First-principles data

rhombohedral V6C3N (space group R3)
functional: PET-MAD-S 1.6 (machine-learned potential)
formation energy: -0.80 eV per atom

cubic Cs2KMoBr6 (space group Fm-3m)
functional: HSE06
G_VRH: 6.22 GPa
Hill Young's modulus EH: 16.40 GPa
elastic constant C11: 34.69 GPa
elastic constant C12: 5.13 GPa
elastic constant C44: 3.18 GPa
Poisson's ratio (Voigt–Reuss–Hill average): 0.318

Ag3PO4 (space group P-43n)
functional: PBEsol
remark: doubtful: the gap is so narrow that the bands may be crossed or inverted
calculated energy band gap: 0.06 eV

monoclinic Hf2ZrWNi2Si6 (space group Cm)
functional: SevenNet-0 (machine-learned potential)
formation energy: -0.45 eV per atom

hexagonal InSeBr (space group P6_3mc)
functional: PET-OMAD-S+D3(BJ) (machine-learned potential)
formation energy: -0.75 eV per atom

tetragonal Zr2TaCu3 (space group P4/mmm)
functional: HSE06
V/N: 16.6 Å³ per atom

Rb3TeO3F3 (space group R3), on the lattice of Cs3TeO3F3
functional: PBEsol
calculated minimum direct energy gap: 2.400 eV

orthorhombic MgCrGaO4 (space group Imma)
functional: r2SCAN
remark: not the ground state
formation energy: -2.54 eV per atom

VNi5 (space group C2/m)
functional: PBEsol
elastic-constant Debye temperature TD: 519.7 K

orthorhombic BaCuZn2 (space group Cmcm), uniaxial [100] strain of +1.5%
functional: PBEsol
density of states N(E) averaged over approximately EF ± 0.2 eV: 0.515 states/eV per atom
strain energy Es: 0.924 meV per atom
uniaxial stress (+ tensile, − compressive): 0.751 GPa

Na2SiSe3 (space group Cmc21), -0.5% biaxial strain in the (001) plane
functional: GLLB-SC
calculated energy band gap: 4.29 eV

trigonal ZnPbSeTe (space group P3m1)
functional: PBEsol+D3(BJ)
electron effective mass m*: 0.42 m₀

tetragonal Be2CdTe3 (space group I4/mmm)
functional: r²SCAN+SOC
density of states N(E) averaged over approximately EF ± 0.2 eV: 0.325 states/eV per atom

WTeO6 (space group Cmmm), +1.6% biaxial strain in the (100) plane, other dimensions held
functional: PET-MAD-S 1.6 (machine-learned potential)
strain energy Es: 10.81 meV per atom
mean in-plane normal stress in the tension-positive convention: 7.166 GPa

rhombohedral In2Ga3As4Sb (space group R3m)
functional: PET-OMat-S (machine-learned potential)
G_VRH: 27.71 GPa
Hill Young's modulus EH: 70.17 GPa
elastic constant C11: 90.96 GPa
elastic constant C12: 31.98 GPa
elastic constant C13: 25.82 GPa
elastic constant C33: 101.4 GPa

orthorhombic Rb2Ag2ZrSe4 (space group C222)
functional: HSE06
calculated minimum direct energy gap: 3.020 eV
50th-percentile optical transition energy: 6.189 eV